According to rev-vdW-DF2, a sheet of WMoSTe₃ (Pmc2₁, No. 26) (layer count 1) (remark: doubtful) has an electron affinity (EA) of 3.78 eV.

According to PBEsol, theta-Al₂O₃ (100) (11.5 Å thick) has an electron affinity (EA) of 2.58 eV. In the lab, Al2O3 (phase not stated) shows an electron affinity of 1 eV.

At the r2SCAN level, rutile SnO₂ (001) (6.4 Å thick) shows an electron affinity (EA) of 5.82 eV. In the lab, SnO2 (P42/mnm) shows an electron affinity of 4.45 eV.

At the PBE+D4 level, the (010) surface of H-LaBO3 (P21/m) (10.3 Å film) shows an electron affinity (EA) of 2.61 eV.

According to HSE06, a sheet of ScGe₂SbSe₅ (P3m1, No. 156) (layer count 1) (remark: doubtful) has an electron affinity (EA) of 4.06 eV.

At the HSE06 level, zinc-blende GaSb (110) (6.5 Å thick) shows an electron affinity (EA) of 4.56 eV. Measurements on it find an electron affinity of 4.06 eV (single crystal, (110) face, photoelectric threshold minus gap).

According to PBEsol, the (100) surface of SiO2 (I41/amd) (3.5 Å film) has an electron affinity (EA) of 3.13 eV. In experiments on SiO2 (amorphous), the electron affinity is 0.9 eV (300 K, approximate).

According to HSE06@PBE, CaI₂ (001) (Pnnm, No. 58) (13.7 Å thick) has an electron affinity (EA) of 1.96 eV.

At the PBEsol level, a (110) film of CdTe (ca. 9 Å thick, outermost tellurium exchanged for sulfur) shows an electron affinity (EA) of 4.55 eV.

At the r2SCAN+D3(BJ) level, a sheet of WMoSe₄ (C2/m, No. 12) (3-layer stack) shows an electron affinity (EA) of 3.95 eV.

According to r2SCAN+D3(BJ), a sheet of Bi2Te2Se (remark: doubtful) has an electron affinity (EA) of 4.86 eV.

At the LDA level, thortveitite-type Y₂Si₂O₇ (110) (5.4 Å thick) shows an electron affinity (EA) of 2.97 eV.

According to PBE, ScAlN₂ (11-20) (P3m1, No. 156) (5.0 Å thick) has an electron affinity (EA) of 2.57 eV.

According to BLYP, a (110) film of AlAs (ca. 8 Å thick, outermost arsenic exchanged for antimony) has an electron affinity (EA) of 3.84 eV.

According to PBE, zinc-blende CdS (110) (F-43m, No. 216) (12.4 Å thick) has an electron affinity (EA) of 4.48 eV. Experiment gives CdS (P63mc) an electron affinity of 4.5 eV (n-type).

According to optB88-vdW, a sheet of Sb₂Se₂Te (R3m, No. 160) (2-layer stack) (remark: doubtful) has an electron affinity (EA) of 5.21 eV.

According to r2SCAN+D3(BJ)-ATM, a sheet of Sb₄S₃Te₃ (Cm, No. 8) (2-layer stack) (remark: doubtful) has an electron affinity (EA) of 5.48 eV.

At the PBE level, Li₄AgCuSb₂ (11-20) (R3m, No. 160) (9.2 Å thick) shows an electron affinity (EA) of 3.22 eV.

At the PBE level, anatase-type ZrO₂ (110) (7.1 Å thick) shows an electron affinity (EA) of 2.49 eV. When ZrO2 (phase not stated) is measured, the electron affinity is 2.4 eV.

At the PBEsol level, the (11-20) surface of Mg4TeSe3 (R3m) (8.7 Å film) shows an electron affinity (EA) of 3.35 eV.

At the PBE level, cubic BAs (110) (F-43m, No. 216) (15.3 Å thick) shows an electron affinity (EA) of 4.78 eV.

According to PBEsol, MgZnSe₂ (10-10) (P6₃mc, No. 186) (7.1 Å thick) has an electron affinity (EA) of 4.33 eV.

According to PBE+D3(BJ), wurtzite AlN (10-10) (10.8 Å thick) has an electron affinity (EA) of 3.06 eV. Measurements on AlN (wurtzite, P63mc) find an electron affinity of 1.9 eV (298 K).

According to rVV10, a sheet of MoSeTe (Pmn21) (1 layer) (remark: doubtful) has an electron affinity (EA) of 4.94 eV.